DFT results

According to PET-OMat-S (machine-learned potential), Ni2GeSi [Pmc21] has a bulk modulus B_0 of 148 GPa.